Calculated properties

isolated neutral Y–Ta atom pair, lowest state identified, atoms colliding head-on, vs. initial relative kinetic energy | scalar-relativistic ωB97M-V (remark: not checked against measurements; lacks spin-orbit coupling, which matters here) | closest-approach distance at 1 eV: 1.947 Å | closest-approach distance at 3 eV: 1.839 Å | closest-approach distance at 10 eV: 1.651 Å | closest-approach distance at 30 eV: 1.438 Å | closest-approach distance at 100 eV: 1.175 Å
isolated neutral Y–Sn atom pair, lowest state identified, atoms colliding head-on, vs. initial relative kinetic energy | scalar-relativistic r2SCAN (remark: not checked against measurements) | closest-approach distance at 1000 eV: 0.696 Å | closest-approach distance at 3000 eV: 0.490 Å
isolated neutral Ti–Ir atom pair, lowest state identified, atoms colliding head-on, vs. initial relative kinetic energy | scalar-relativistic CCSD(T) (remark: not checked against measurements; lacks spin-orbit coupling, which matters here) | closest-approach distance at 1 eV: 1.553 Å | closest-approach distance at 3 eV: 1.512 Å | closest-approach distance at 10 eV: 1.413 Å | closest-approach distance at 30 eV: 1.265 Å | closest-approach distance at 100 eV: 1.053 Å
isolated neutral P–Zr atom pair, lowest state identified, atoms colliding head-on, vs. initial relative kinetic energy | scalar-relativistic Hartree-Fock (remark: not checked against measurements) | closest-approach distance at 1 eV: 1.873 Å | closest-approach distance at 3 eV: 1.781 Å | closest-approach distance at 10 eV: 1.575 Å | closest-approach distance at 30 eV: 1.324 Å | closest-approach distance at 100 eV: 1.039 Å | closest-approach distance at 300 eV: 0.776 Å
isolated neutral Mn–Ge atom pair, lowest state identified, atoms colliding head-on, vs. initial relative kinetic energy | scalar-relativistic r2SCAN (remark: not checked against measurements) | closest-approach distance at 1000 eV: 0.538 Å | closest-approach distance at 3000 eV: 0.381 Å
isolated neutral Na–V atom pair, lowest state identified, atoms colliding head-on, vs. initial relative kinetic energy | scalar-relativistic MP2 (remark: not checked against measurements) | closest-approach distance at 10 eV: 1.406 Å | closest-approach distance at 30 eV: 1.149 Å | closest-approach distance at 100 eV: 0.860 Å | closest-approach distance at 300 eV: 0.606 Å | closest-approach distance at 1000 eV: 0.4109 Å | closest-approach distance at 3000 eV: 0.2576 Å
an isolated pair of neutral Cr and Sn atoms, lowest electronic state found, head-on collision, by centre-of-mass energy | scalar-relativistic PBE0 (remark: not checked against measurements) | closest-approach distance at 1000 eV: 0.610 Å | closest-approach distance at 3000 eV: 0.4299 Å
isolated neutral S–Kr atom pair, lowest state identified, atoms colliding head-on, vs. initial relative kinetic energy | scalar-relativistic ωB97M-V (remark: not checked against measurements) | closest-approach distance at 1000 eV: 0.524 Å | closest-approach distance at 3000 eV: 0.347 Å